Computed values

## Al(CH₃)₂F adsorbate on Ni₂Al₃(101̄1), Al-terminated
RPBE//rev-vdW-DF2 results
remark: the same calculation in rev-vdW-DF2 missed its lab check on binding energies
harmonic free energy of adsorption at 10 Pa (200 °C): 0.18 eV
harmonic free energy of adsorption at 10 Pa (300 °C): 0.44 eV
harmonic free energy of adsorption at 10 Pa (400 °C): 0.70 eV

## Al(CH3CH(CH2)CH3)2Cp adsorbed on Al/Cu-terminated θ-CuAl2(101)
optB88-vdW//rev-vdW-DF2 results
remark: the same calculation in rev-vdW-DF2 missed its lab check on binding energies
harmonic free energy of adsorption at 10 Pa (200 °C): -0.10 eV
harmonic free energy of adsorption at 10 Pa (300 °C): 0.20 eV
harmonic free energy of adsorption at 10 Pa (400 °C): 0.50 eV